{"compound": "gas-phase reaction Ge(NMe2)4 + H2O → Ge(NMe2)3(OH) + HNMe2", "method": "PBE0-D3(BJ)", "size of the imaginary frequency along the reaction coordinate at the transition state [1/cm]": 427, "RTS(O-H) for bond breaking [angstrom]": 1.335, "RTS(Ge-N) for bond breaking [angstrom]": 2.013, "length of the incipient N-H bond at the first-order saddle point [angstrom]": 1.150, "length of the incipient Ge-O bond at the first-order saddle point [angstrom]": 2.296}